Simulation summary

Li20Sr10GeSi8O36(O2)2 (space group P1), (100) surface / DFT-r2SCAN / surface formation energy: 0.93 J/m²
Zn4PtO5 (space group P4_2/mmc) / DFT-r2SCAN / magnetic moment: 0.00 μB per atom